At the r2SCAN on r2SCAN+rVV10 geometries level, a vacuum-separated ZrO2 (101) slab containing 6 cation planes and constructed from the tetragonal structure (space group P42/nmc) (indexed on a 3.6 × 3.6 × 5.2 Å cell, bare, doped with 2 Sc for Zr and 1 O vacancy per 45 Å² cell, dopants in the second cation layer) (remark: not checked against measurements; the doped film is only metastable) shows a Sc incorporation energy from bixbyite Sc2O3 with monoclinic ZrO2 formed of -0.001 eV per Sc and an E_vac offset change vs. undoped film (dopant-side face − far face) of -0.92 eV.
According to r2SCAN+rVV10, a P-3m1 hexagonal La2O3 (0001) film, free-standing, 6 cation layers (indexed on a 3.9 × 3.9 × 6.1 Å cell, 2×2 cell, bare, doped with 1 Sc for La per 53 Å² cell, dopants in the second cation layer) (remark: not checked against measurements) has a solution energy (taking up bixbyite Sc2O3 and giving off hexagonal La2O3) of 0.910 eV per Sc and an E_vac offset change vs. undoped film (dopant-side face − far face) of 0.14 eV.